Sn2Pt2S4Te3Se, free-standing 2D crystal
functional: HSEsol
remark: doubtful: it includes the strain energy of another functional's geometry
enthalpy of mixing from the two-dimensional end members SnPtS2Se2 and SnPtS2Te2 of the same structure type: 5.883 meV/atom